Computed values

Task: estimate the r²SCAN result for ScNi$_{2}$B (scandium nickel boride) (space group P6$_{2}$22, #180).
Answer: optical reflectivity R at 450 nm 53 %, optical reflectivity R at 550 nm 50 %, optical reflectivity R at 633 nm 53 % and optical reflectivity R at 650 nm 54 %

Q: What does r²SCAN give for Mg3Au4 (space group R-3)?
A: The optical reflectivity R at 450 nm is 81 %, the optical reflectivity R at 550 nm is 83 %, the optical reflectivity R at 633 nm is 82 % and the optical reflectivity R at 650 nm is 81 %.

Q: What does r2SCAN+rVV10 give for ikunolite (Bi$_{4}$S$_{3}$) (space group R-3m, #166)?
A: The optical reflectivity R at 450 nm is 51 %, the optical reflectivity R at 550 nm is 41 %, the optical reflectivity R at 633 nm is 39 % and the optical reflectivity R at 650 nm is 39 %.

Q: What does r²SCAN give for ZrTaC (zirconium tantalum carbide) (space group C2/m, #12)?
A: The optical reflectivity R at 450 nm is 41 %, the optical reflectivity R at 550 nm is 47 %, the optical reflectivity R at 633 nm is 48 % and the optical reflectivity R at 650 nm is 48 %.